Simulation summary

SnMoSe3Te (space group P3m1), Bi substituting for Te, 1 in 4 / DFT-r2SCAN / mean density of states in a window of roughly ±0.4 eV centred on EF 0.269 states/eV per atom
Tl2ReBr6 (space group C2/m), sheet, 2 layers / SCAN (remark: not the ground state) / largest local magnetic moment (spin contribution) 2.391 Bohr magnetons
La₄SrTe₅ (space group I4/mmm), (100) surface plane, slab thickness = 6.8 Å / DFT-PBEsol / vacuum work function 2.78 eV
Ba4Te2PS7 (space group P1), far pair / DFT-PBEsol (remark: doubtful: the reference from which the result counts may be unsound) / pair interaction energy (negative = attractive) -2.457 eV
AgW₅ (space group Cmmm), (100) surface plane, slab thickness = 9.1 Å / DFT-r2SCAN / average distance from each atom to its closest neighbor 2.625 Å / film thickness (nucleus to nucleus) 7.661 Å / min. internuclear distance 2.550 Å
HNSr (space group I4mm), (110) surface plane, slab thickness = 7.9 Å / DFT-PBEsol (remark: doubtful: the cell's symmetry or starting geometry may have kept it from a lower structure) / surface formation energy 0.26 J/m²
HfN₂Ti (space group R-3m) / OFR2 / mean density of states in a window of roughly ±0.4 eV centred on EF 0.401 states/eV per atom
C₅MoTi₃V (space group Cm) / r²SCAN+SOC / mean density of states in a window of roughly ±0.4 eV centred on EF 0.344 states/eV per atom / energy of mixing ΔE_mix (reference states: Ti₃V₂C₅ and Ti₃Mo₂C₅, both in space group C2/m) -2.983 meV per atom
MgYAl, (10-10) film, about 9 Å thick, with La for the outermost Y / DFT-PBEsol / average distance from each atom to its closest neighbor 2.964 Å / vertical height h between the lowest and highest atoms 7.774 Å / dNN between a substituted site and the rest of the film 3.060 Å
Hf₃Rh₂Zr (space group P4/mmm) / DFT-HSE06 / mean density of states in a window of roughly ±0.2 eV centred on EF 0.571 states/eV per atom
CdO (space group Pm-3n), (110) surface, 8.8 Å film / DFT-r2SCAN / ionisation energy 5.82 eV
In₃Te₄ (space group R-3m) / r²SCAN+SOC / mean density of states in a window of roughly ±0.4 eV centred on EF 0.232 states/eV per atom